Q: What does HSE06 give for BiTi5Mg3O15 (P1) (middle pair)?
A: The cell length a is 7.100 Å, the lattice constant b is 9.267 Å, the c lattice constant is 9.377 Å and the closest separation of the Bi atom pair is 3.499 Å.